Computed values

We ran PBEsol on monoclinic InAgTi (space group C2/m) and found that its volume is 18.0 Å³ per atom.

We ran PET-MAD-S 1.6 (machine-learned potential) on the cubic Fr₂Se (110) surface (space group Fm3̄m) (6.0 Å slab) and found that its surface energy is 0.13 J/m².

We ran r2SCAN on Rh_{Co} in monoclinic Sn₄CoMn (space group C2/m) (site fraction 1/4) (remark: doubtful) and found that its density of states within about 0.4 eV of the Fermi level is 0.384 states/eV per atom, its spin polarisation near the Fermi level is 1.00 %, its net spin moment of the cell is 0.390 μB and its largest spin moment on one atom is 3.974 μB.

We ran MS1 on Au_{Si} in Mn5Si3-type Y₅Si₃ (site fraction 1/12) (remark: doubtful: it includes the strain energy of another functional's geometry) and found that its substitution energy is 0.20 eV.

We ran HISS on a neutral Mo-on-Ti antisite in Ti2MoAu (space group P4/mmm) (32-atom cell) and found that its density of states within about 0.4 eV of the Fermi level is 0.556 states/eV per atom.

When orthorhombic Zn₂Au₂Ti (space group Cmcm) is calculated with LDA (remark: doubtful: it includes the strain energy of another functional's geometry), the formation energy is -0.30 eV per atom.

When V_{O}⁰ (site 2 of 4) in triclinic NiLiSO₄F (space group P1̄) (32 atoms per supercell, pure elements as reference) is calculated with r2SCAN, the formation energy is 2.98 eV.

We ran RS-DDH on Mgᵢ⁰ in monoclinic ZrMgNa₂Se₄ (space group P2/m) (supercell of 32 atoms) and found that its computed widest gap near the Fermi level is 1.212 eV, its net spin moment of the cell is 0.000 μB and its largest spin moment on one atom is 0.000 μB.

We ran SevenNet-0 (machine-learned potential) on tetragonal Sn₃Y₆N₂ (space group I4/mmm) and found that its shear modulus (Hill average) is 18.78 GPa, its Young's modulus (Hill average) is 51.73 GPa, its elastic constant C11 is 103.9 GPa, its elastic constant C12 is 70.43 GPa, its elastic constant C13 is 46.96 GPa and its elastic constant C33 is 98.49 GPa.

When Cl substituting for O (2-fold site) in ZnP2O4H4 (space group Pmma) (1 in 16) is calculated with optPBE-vdW, the net spin moment of the cell is 1 μB and the largest spin moment on one atom is 0.179 μB.

We ran PBEsol on hexagonal Ru₂Cr (space group P6₃/mmc) and found that its volume is 12.8 Å³ per atom.

We ran optB86b-vdW on the monoclinic AcHO₂ (100) surface (space group P2₁) (17.0 Å slab) and found that its electron affinity is 1.77 eV.

When the (010) surface of WMo2Ge6 (space group Immm) (12.3 Å film) is calculated with r2SCAN, the surface energy is 1.59 J/m².

We ran HSE06 on the (010) surface of TbTaO4 (space group C2/c) (5.5 Å film) and found that its ionization potential is 8.05 eV.

We ran HISS on the orthorhombic CoAuNa₂O₄ (010) surface (space group Amm2) (9.0 Å slab) (remark: not the ground state) and found that its ionization potential is 6.24 eV.

When cubic Ba₂As (space group Fm3̄m) is calculated with PBEsol, the density of states within about 0.4 eV of the Fermi level is 0.785 states/eV per atom.

We ran HSEsol on tetragonal Pt₁₀Sc₂SbAs (space group I4/mmm) (remark: doubtful: it includes the strain energy of another functional's geometry) and found that its energy of mixing from ScPt5Sb and ScPt5As in the P4/mmm structure is 14.96 meV/atom.

When the monoclinic CoAuS₂ (010) surface (space group P2/c) (6.6 Å slab) is calculated with r2SCAN, the mean distance to the nearest neighbour is 2.211 Å, the distance between the film's outermost nuclei is 4.972 Å and the shortest distance between two atoms is 2.118 Å.

When orthorhombic PtLaGe₂ (space group Cmcm) is calculated with PBEsol, the volume is 20.7 Å³ per atom.

When As substituting for S (2-fold site) in Au5BiS4 (space group P-1) (1 in 12) is calculated with SCAN+rVV10 (remark: doubtful: it includes the strain energy of another functional's geometry), the substitution energy is 0.70 eV.

When monoclinic TlLa₂NaSe₃S (space group Pm) is calculated with PBEsol, the longitudinal speed of sound in a polycrystal is 3.434 km/s, the transverse speed of sound in a polycrystal is 1.905 km/s and the elastic Debye temperature is 205.8 K.

When V_{Si}⁰ (site 6 of 6) in tetragonal Sn₃Si₁₁ (space group I4̄m2) (supercell of 28 atoms) is calculated with HSE06, the computed gap between filled and empty levels is 0.000 eV.

We ran rev-vdW-DF2 on orthorhombic Ni₁₀Si₂Se₃S (space group Amm2) and found that its density of states within about 0.4 eV of the Fermi level is 0.582 states/eV per atom and its energy of mixing from Ni5SiSe2 and Ni5SiS2 in the I4/mmm structure is -0.481 meV/atom.

When a neutral Sr-on-La antisite (site 3 of 3) in SrLa3Ti4O12 (space group Pmm2) (40-atom cell) is calculated with r2SCAN, the mean outward shift of the defect site's first shell of neighbours is 0.064 Å and the largest shift of a host atom is 0.083 Å.